compound  case  functional  remark  result
reaction chd* → cyclo[CH2CHCHCHCHCH]* + H* on Ru(0001) precovered with 9.8 O per nm²  1.02 nm² cell, chd: 1,3-cyclohexadiene  harmonic transition-state theory on rev-vdW-DF2  this method missed its lab check on clean surfaces' barriers; the layer rearranges into a higher form than its reference, and a lower one may exist  log10 kf(200 °C) in s⁻¹ 11.2; log10 kf(300 °C) in s⁻¹ 11.6; log10 kf(400 °C) in s⁻¹ 11.9
scission of surface-bound CCHCHCO into surface-bound CHCHC and CO on Rh(111)  -  harmonic transition-state theory on rev-vdW-DF2  this method missed its lab check on barriers  log10 kf(200 °C) in s⁻¹ 4.9; log10 kf(300 °C) in s⁻¹ 6.5; log10 kf(400 °C) in s⁻¹ 7.6; log10(k_rev/s⁻¹) at 300 °C, per site at unit coverages 1.4